Simulation summary

mBJ predicts that NaBeAs (F-43m) has a directionally averaged hole effective mass (harmonic mean) of 0.296 m₀.
rSCAN gives β-silicon nitride (P6_3/m) a directionally averaged hole effective mass (harmonic mean) of 1.019 m₀.
PBE+U gives MgPbO3 (R3c) (remark: doubtful) a directionally averaged hole effective mass (harmonic mean) of 1.956 m₀.
DFT (PBEsol) predicts that Al3PAs2 (P3m1) (+0.5% biaxial strain in the (11-20) plane) has a directionally averaged hole effective mass (harmonic mean) of 0.280 m₀.
DFT (PBEsol) gives InAl5As2Sb4 (P3m1) a directionally averaged hole effective mass (harmonic mean) of 0.140 m₀.
DFT (PBEsol) gives scandium oxide (R-3c) (on the lattice of Y2O3) a directionally averaged hole effective mass (harmonic mean) of 1.078 m₀.
GLLB-SC gives Ca6N2PAs (P4/mmm) a directionally averaged hole effective mass (harmonic mean) of 0.330 m₀.
DFT (PBEsol) gives KSn4P3O12 (R3c) a directionally averaged hole effective mass (harmonic mean) of 2.042 m₀.
DFT (PBE) predicts that ScGa2AlN4 (P-42m) (+0.5% biaxial strain in the (001) plane) has a directionally averaged hole effective mass (harmonic mean) of 1.661 m₀.
DFT (r2SCAN) gives NaScZn4P4 (P2/m) a directionally averaged hole effective mass (harmonic mean) of 0.231 m₀, a Hill-averaged shear modulus GH of 50.53 GPa, a modulus of elasticity (Hill average) of 124.4 GPa, a Poisson's ratio (Hill) of 0.231 and a polycrystalline longitudinal elastic wave velocity vl of 5.834 km/s.
DFT (PBEsol) predicts that Si3CO8 (C2) (+1.5% biaxial strain in the (001) plane) has a directionally averaged hole effective mass (harmonic mean) of 2.208 m₀, a strain energy per atom of 1.616 meV atom⁻¹ and a direction-averaged in-plane stress σip (positive for tension) of 1.445 GPa.
DFT (PBEsol) gives CuCoTiO4 (Imma) (remark: doubtful) a directionally averaged hole effective mass (harmonic mean) of 3.670 m₀.